First-principles data

Within PBEsol on r2SCAN+rVV10 geometries, an isolated slab with 8 metal-atom layers built from bulk ferroelectric Pca21 HfO2 in the (101) orientation (c is the polar axis, 1 O per 36 Å² exchanged for Cl on each surface (2 Cl per O), faces assigned from the as-cleaved polarization) (remark: not checked against measurements; the film left that phase as it relaxed, and what it became depends on the search) is found to have a surface excess energy per unit area, averaged over the top and bottom surfaces and referenced to the crystal and free HCl and H2O at 0 K of 0.615 J/m^2, a total energy referenced to the monoclinic (P21/c) bulk crystal and isolated HCl and H2O at T = 0 K of 234.7 meV per cation, an E(products) − E(reactants) per O replaced by 2 Cl when the clean slab reacts with HCl and liberates H2O of -3.077 eV and a vacuum level difference between the polar faces (positive minus negative) of -0.01 eV.
Within LDA on r2SCAN+rVV10 geometries, a free-standing (101) film of 8 cation layers cut from polar orthorhombic (Pca21) Hf0.5Zr0.5O2 (polar axis c, Hf and Zr in alternate planes, with 1 × (O²⁻ added on the positive face and O²⁻ taken off on the negative face) per 37 Å² cell) (remark: not checked against measurements; includes the effect of the field from its faces' net charge; it may have no barrier to the lower form; only metastable) is found to have a surface excess energy per unit area relative to the parent crystal, averaged over both sides of 2.178 J/m^2, an energy with respect to the bulk monoclinic (P21/c) phase of 668.8 meV per cation and a formation energy per surface charge pair, referenced to the bare film (negative values are favorable) of 0.563 eV.